Simulation summary

TiO2/ZrO2 superlattice (anatase structure, (001) orientation), period of 2 + 1 cation planes, relaxed to zero stress, C2/c symmetry, axes a ≤ b referred to the ideal anatase cell by PBEsol (remark: the same calculation in PBEsol on the r2SCAN+rVV10 structure missed its lab check) → ε_∞,aa 5.75, electronic dielectric constant ε_∞ along b 5.75, high-frequency dielectric constant along c 5.34
layered perovskite Sr5Ti4O13 (Ruddlesden-Popper type) with Ca occupying 1 of the Sr sites in every 2 formula units, stress-relaxed, space-group P1, aristotype Ruddlesden-Popper axes labelled so that a ≤ b by PBEsol (remark: the same calculation in PBEsol on the r2SCAN+rVV10 structure missed its lab check) → ε_∞,aa 5.85, electronic dielectric constant ε_∞ along b 5.84, high-frequency dielectric constant along c 5.66